First-principles data

With DFT (LDA), we obtain for the Zn<sub>Al</sub> defect (next to 10 Al) in Al<sub>11</sub>MnLa (P-1) (1/22 substitution) (remark: doubtful: it includes the strain energy of another functional's geometry) a ΔE<sub>sub</sub> of -0.14 eV.